Computed values

Calculations on a (103) slab of N2OTi6 (space group #136) with r²SCAN+rVV10 yield a vacuum work function of 3.21 eV.

With r2SCAN, we obtain for a (111) slab of NTaTi (space group #10) a vacuum work function of 4.10 eV.

With r2SCAN, we obtain for a (100) slab of Hf4NbSi4Zr (space group #83) a vacuum work function of 3.65 eV.

With r2SCAN, we obtain for a (110) slab of Cu3Zr4 (space group #139) a vacuum work function of 3.72 eV.

With r2SCAN, we obtain for a (11-20) slab of BaMg6Zn4 (space group #187) a vacuum work function of 3.24 eV.

With r²SCAN+rVV10, we obtain for a (021) slab of Ag5Ba2Sn3 (space group #72) a vacuum work function of 3.68 eV.

Calculations on a (10-12) slab of Lu2Ni3Si (space group #194) (spin polarization neglected) with r2SCAN yield a vacuum work function of 2.98 eV.

Calculations on a (310) slab of Ta5W4 (space group #139) with r2SCAN yield a vacuum work function of 3.96 eV.

Calculations on a (11-2) slab of Pd2SbSr2 (space group #15) with r2SCAN yield a vacuum work function of 3.10 eV.

Calculations on the (111) surface of Pt3Sn2 (space group Cmcm) with r2SCAN yield a vacuum work function of 4.79 eV.

Calculations on a (02-21) slab of AuPd (space group #166) with r²SCAN+rVV10 yield a vacuum work function of 5.28 eV.

Calculations on the (110) surface of Sc2Ir6B (space group Fm-3m) with r2SCAN yield a vacuum work function of 4.49 eV.

With r2SCAN, we obtain for the (211) surface of TiTaRe2 (space group Fm-3m) a vacuum work function of 4.10 eV.

Calculations on a (110) slab of yttrium dodecaboride (space group #225) with r2SCAN yield a vacuum work function of 3.58 eV. Experimentally, YB12 (Fm-3m) has a work function of 4.6 eV.

Calculations on the (11-20) surface of Ti2Ni3Si (space group P63/mmc) (no spin) with PBEsol yield a vacuum work function of 4.54 eV.

Calculations on the (103) surface of Nb3C2 (space group Fddd) with r2SCAN yield a vacuum work function of 3.81 eV.

With LDA, we obtain for a (101) slab of TiSi2-type titanium digermanide a vacuum work function of 4.51 eV.

Calculations on a (0001) slab of CoNi2Sc4 (space group #166) with r2SCAN yield a vacuum work function of 2.73 eV.

With r2SCAN, we obtain for a (10-15) slab of MoN2Zr (space group #194) a vacuum work function of 3.73 eV.

With r2SCAN, we obtain for a (001) slab of T2-B2Nb5Si a vacuum work function of 4.49 eV.

With r2SCAN, we obtain for a (100) slab of AuErPb (space group #216) a vacuum work function of 3.78 eV.

Calculations on the (021) surface of HfTi2O (space group Cmmm) with r²SCAN+rVV10 yield a vacuum work function of 3.88 eV.

Calculations on the (001) surface of ScGe (space group Cmcm) with r²SCAN+rVV10 yield a vacuum work function of 3.76 eV.

Calculations on a (112) slab of Cu2Ge4Tb3 (space group #12) with r2SCAN yield a vacuum work function of 3.87 eV.

Calculations on a (110) slab of B2 IrSc with PBEsol yield a vacuum work function of 4.21 eV.

With r2SCAN, we obtain for the (110) surface of MnCo5Al6 (space group Cmmm) a vacuum work function of 4.19 eV.

Calculations on the (10-3) surface of Ti6BN3 (space group P21/m) with r2SCAN yield a vacuum work function of 3.85 eV.

With r²SCAN+rVV10, we obtain for a (103) slab of C2HfNb2 (space group #71) a vacuum work function of 3.93 eV.

Calculations on a (111) slab of spinel LiO4Ti2 with r2SCAN yield a vacuum work function of 2.95 eV.

With r2SCAN, we obtain for a (114) slab of Ge4W3 (space group #139) a vacuum work function of 4.91 eV.

With r²SCAN+rVV10, we obtain for a (102) slab of famatinite (Cu3S4Sb) a vacuum work function of 5.41 eV.

Calculations on a (201) slab of Hf5N5Sc (space group #12) with LDA yield a vacuum work function of 3.00 eV.